{"formula": "PtNiAsI", "sg": "P3m1", "case": "pressure: 8 GPa", "xc": "GGA-PBE", "average DOS within approximately ±0.2 eV of the Fermi level [states/eV per atom]": 0.465, "⟨vF⟩ [10⁵ m/s]": 4.345}
{"formula": "Ti2ZrN3", "sg": "P-3m1", "xc": "DFT-LDA", "average DOS within approximately ±0.2 eV of the Fermi level [states/eV per atom]": 0.345}
{"formula": "PdPt3GeSi3", "sg": "Pm", "case": "biaxially strained by +3% in the (100) plane", "xc": "r2SCAN meta-GGA", "average DOS within approximately ±0.2 eV of the Fermi level [states/eV per atom]": 0.280, "energy difference ΔE with respect to the unstrained lattice [meV/atom]": 21.70, "mean in-plane stress (negative in compression) [GPa]": 7.410}
{"formula": "Si2CSn", "sg": "R3m", "case": "pressure: 8 GPa", "xc": "rev-vdW-DF2", "average DOS within approximately ±0.2 eV of the Fermi level [states/eV per atom]": 0.247, "⟨vF⟩ [10⁵ m/s]": 10.35}
{"formula": "FeNi3", "sg": "R-3m", "case": "uniaxial strain ε = +2% along [11-20]", "xc": "DFT-LDA", "average DOS within approximately ±0.2 eV of the Fermi level [states/eV per atom]": 1.371, "⟨vF⟩ [10⁵ m/s]": 2.494, "spin polarisation in the vicinity of the Fermi level [%]": -50.05, "maximum spin magnetic moment on a single atom [Bohr magnetons]": 2.208, "experiment": "unstrained Fe0.25Ni0.75 (Pm-3m): ordered moment 3.1 μB (single crystal, for Fe, 300 K, atomically ordered, neutron scattering)"}
{"formula": "Mo2RuSi6", "sg": "P-3m1", "case": "lattice fixed to that of RuCo2Si6", "xc": "DFT-LDA", "average DOS within approximately ±0.2 eV of the Fermi level [states/eV per atom]": 0.631}
{"formula": "W2NbTa", "sg": "F-43m", "case": "pressure: 3 GPa", "xc": "PW91", "average DOS within approximately ±0.2 eV of the Fermi level [states/eV per atom]": 0.680, "⟨vF⟩ [10⁵ m/s]": 6.970}
{"formula": "TaAsCl", "sg": "R3m", "case": "+2.4% [1-100]/[0001] shear strain", "xc": "PBE+D3(BJ)", "average DOS within approximately ±0.2 eV of the Fermi level [states/eV per atom]": 0.520, "⟨vF⟩ [10⁵ m/s]": 3.735, "energy difference ΔE with respect to the unstrained lattice [meV/atom]": 0.478, "τ [GPa]": 0.341}
{"formula": "Hf2GeSiSe2", "sg": "P-4m2", "case": "lattice fixed to that of Hf2GeSiTe2", "xc": "r2SCAN meta-GGA", "remark": "doubtful: it relaxed to a cell whose proportions differ from the given one's by over 8%", "average DOS within approximately ±0.2 eV of the Fermi level [states/eV per atom]": 0.197}
{"formula": "Si3C2Ge", "sg": "P3m1", "case": "pressure: 2 GPa", "xc": "GGA-PBEsol", "average DOS within approximately ±0.2 eV of the Fermi level [states/eV per atom]": 0.237}
{"formula": "CoNi3Al4", "sg": "Im-3m", "xc": "GGA-PBEsol", "average DOS within approximately ±0.2 eV of the Fermi level [states/eV per atom]": 0.563, "spin polarisation in the vicinity of the Fermi level [%]": -18.48, "maximum spin magnetic moment on a single atom [Bohr magnetons]": 0.584}
{"formula": "AuPt", "sg": "P-6m2", "xc": "GGA-PBEsol", "remark": "doubtful", "average DOS within approximately ±0.2 eV of the Fermi level [states/eV per atom]": 0.505}
{"formula": "Ti2Ru3RhAl2", "sg": "P4/mmm", "case": "-1% biaxial strain in the (001) plane", "xc": "GGA-PBEsol", "average DOS within approximately ±0.2 eV of the Fermi level [states/eV per atom]": 0.331, "energy difference ΔE with respect to the unstrained lattice [meV/atom]": 4.372, "mean in-plane stress (negative in compression) [GPa]": -4.492}
{"formula": "Pb5C3Ge2", "sg": "P3m1", "xc": "GGA-PBEsol", "average DOS within approximately ±0.2 eV of the Fermi level [states/eV per atom]": 0.276}
{"formula": "Re2S3Te", "sg": "P3m1", "xc": "DFT-LDA", "average DOS within approximately ±0.2 eV of the Fermi level [states/eV per atom]": 0.806, "maximum spin magnetic moment on a single atom [Bohr magnetons]": 0.000}
{"formula": "Fe5Co4Ni", "sg": "P4/mmm", "xc": "WC", "average DOS within approximately ±0.2 eV of the Fermi level [states/eV per atom]": 0.873, "spin polarisation in the vicinity of the Fermi level [%]": -65.84, "maximum spin magnetic moment on a single atom [Bohr magnetons]": 2.838}
{"formula": "Pd4ZrSrSi4", "sg": "P4mm", "xc": "GGA-PBEsol", "average DOS within approximately ±0.2 eV of the Fermi level [states/eV per atom]": 0.533}
{"formula": "BaN2 (barium pernitride)", "sg": "C2/c", "case": "-3.6% uniaxial deformation along [100], cell otherwise fixed", "xc": "GGA-PBEsol", "average DOS within approximately ±0.2 eV of the Fermi level [states/eV per atom]": 0.461, "energy difference ΔE with respect to the unstrained lattice [meV/atom]": 6.988, "σ_uniaxial (tensile > 0) [GPa]": -3.655}
{"formula": "Pb2Ga2Te5", "sg": "P-3m1", "case": "-3% biaxial strain in the (11-20) plane", "xc": "DFT-LDA", "average DOS within approximately ±0.2 eV of the Fermi level [states/eV per atom]": 0.395}
{"formula": "TaB", "sg": "Fm-3m", "xc": "PBEsol+SOC", "average DOS within approximately ±0.2 eV of the Fermi level [states/eV per atom]": 0.200, "⟨vF⟩ [10⁵ m/s]": 5.403}
{"formula": "MoNbS4", "sg": "P-6m2", "case": "uniaxial strain ε = -1% along [11-20]", "xc": "DFT-LDA", "average DOS within approximately ±0.2 eV of the Fermi level [states/eV per atom]": 0.429}
{"formula": "NiPt2CoSi2", "sg": "R3m", "case": "pressure: 20 GPa", "xc": "rev-vdW-DF2", "average DOS within approximately ±0.2 eV of the Fermi level [states/eV per atom]": 0.285}
{"formula": "BVCSn", "sg": "R3m", "xc": "r2SCAN+rVV10", "average DOS within approximately ±0.2 eV of the Fermi level [states/eV per atom]": 0.467, "⟨vF⟩ [10⁵ m/s]": 2.351}
{"formula": "Ta3NbC4", "sg": "R-3m", "case": "+3% biaxial strain in the (0001) plane", "xc": "GGA-PBE", "average DOS within approximately ±0.2 eV of the Fermi level [states/eV per atom]": 0.342}